PET-OMAD-S (machine-learned potential) gives Ti in P6/mmm (at 4 GPa) a wavenumber of the lowest-lying optical phonon at the Brillouin zone centre (negative if imaginary) of 127.8 cm-1. PBEsol gives Ca2SO in P4/mmm, No. 123 (in the unit cell of Cd2SO) an average nearest-neighbor distance ⟨dNN⟩ of 2.501 Å and a mean distance between the calcium site and the 6 closest atoms of 2.541 Å. r2SCAN predicts that the Ag-Au-In-Bi compound AgAu3InBi in P-6m2, No. 187 has a density of states within about 0.2 eV of the Fermi energy of 0.356 states/eV per atom. PET-OMAD-S+D3(BJ) (machine-learned potential) predicts that SrHfSb2Te2 in P4mm, No. 99 has a V/N of 26 Å³/atom. rSCAN gives magnesium zinc sulfide (MgZn2S3) in P3m1, No. 156 a computed Eg (direct) of 2.902 eV. GLLB-SC predicts that cadmium zinc selenide (Cd3ZnSe4) in Pm, No. 6 has a computed band gap of 1.5 eV. PBE+U predicts that Gd2Zn6Ge3 in P-62m has a ΔHf of -0.4 eV atom⁻¹. SevenNet-l3i5 (machine-learned potential) predicts that RuNi in P4/mmm (on the lattice of RuIr) has a wavenumber of the lowest-lying optical phonon at the Brillouin zone centre (negative if imaginary) of 56.06 cm-1. PET-OMat-S (machine-learned potential) predicts that Mn5Ga3 in P63/mcm has a V/N of 14 Å³/atom. PBE0 predicts that RbKH4N2 in Pm, No. 6 has a computed Eg (direct) of 4.500 eV. PBEsol gives β-Ga2O3 in C2/m (+3% uniaxial strain along [010]) a computed band gap of 1.8 eV. Experimentally, unstrained Ga2O3 (β, C2/m) has a band gap of 4.6 eV. PBE predicts that barium aluminum tin oxide (BaAl2SnO6) in P4/mmm, No. 123 (remark: doubtful) has a density of states within about 0.2 eV of the Fermi energy of 0.165 states/eV per atom. PBE gives indium gallium aluminum oxide (In2GaAlO6) in P-6m2, No. 187 (remark: without LO-TO splitting) a highest phonon wavenumber at q = 0 (without LO–TO splitting) of 694 cm-1. LDA gives barium calcium tin oxide (BaCaSn2O6) in P4/mmm, No. 123 (-2.4% biaxial (001) strain at constant perpendicular cell length) a mean in-plane stress (negative in compression) of -11.80 GPa. rSCAN gives Ge3Cl8 in P21/c, No. 14 (remark: doubtful) an average electron effective mass of 1.49 m₀. PBE predicts that cesium tin oxide (Cs4SnO4) in C2/c, No. 15 (remark: without LO-TO splitting) has a highest phonon wavenumber at q = 0 (without LO–TO splitting) of 585 cm-1. PBE predicts that sodium lithium scandium telluride (NaLiSc2Te4) in P4/mmm, No. 123 has a C44 of 19.66 GPa, a Hill-averaged Poisson ratio of 0.267, a longitudinal sound velocity vl (polycrystalline) of 4.019 km/s, a polycrystalline shear wave velocity of 2.268 km/s and a θD from the mean sound velocity of 251.6 K. r2SCAN predicts that lithium mercury iodide (Li2HgI4) in I-4, No. 82 (remark: doubtful) has a lattice parameter c of 12.85 Å. SevenNet-0 (machine-learned potential) gives LaScAl2O6 in R32 a wavenumber of the lowest-lying optical phonon at the Brillouin zone centre (negative if imaginary) of -207.7 cm-1. WC gives SiSn in Fm-3m, No. 225 a density of states within about 0.2 eV of the Fermi energy of 0.526 states/eV per atom and an average Fermi velocity of 12.89 10⁵ m/s. rev-vdW-DF2 gives Sn2Te3S in Cm (+3% biaxial strain in the (010) plane) a V/N of 30 Å³/atom. LDA predicts that TiHfCN in P4/mmm, No. 123 has a density of states within about 0.2 eV of the Fermi energy of 0.304 states/eV per atom and an average Fermi velocity of 6.452 10⁵ m/s. PBEsol gives InAl2Sb3 in P3m1 a V/N of 31 Å³/atom. PBEsol gives Mg2SnSiN4 in I-4 (at 2 GPa) a computed band gap of 2.2 eV.